Calculated properties

r2SCAN on PBEsol geometries predicts that random substitution of tantalum by zinc in Ta in Im$\bar{3}$m (12.0 defects per 100 lattice sites) has an approx. Ta share of PDOS(E$_F$) of 98 % and an approx. Zn share of PDOS(E$_F$) of 2 %.